{"formula": "Ga16 Mo7 O48 Se1 (010) surface", "sg": "Fmmm", "xc": "r²SCAN", "surface energy [J/m2]": 0.8}